- cubic Y2O3 in Ia-3, Ge on Y's site next to interstitial H, charge 0, on the Y site with 6 O at 2.28 Å: DFT-r2SCAN Bader charge of Y (mean over 2 atoms 3.3 Å from the defect's centre) 2.21 e, Bader charge of Y (one atom 3.5 Å from the defect's centre) 2.21 e, Bader charge of O (one atom 3.6 Å from the defect's centre) -1.47 e, Bader charge of Y (one atom 4.0 Å from the defect's centre) 2.20 e, Bader charge of O (mean over 2 atoms 4.0 Å from the defect's centre) -1.46 e, Bader charge of Y (one atom 4.1 Å from the defect's centre) 2.20 e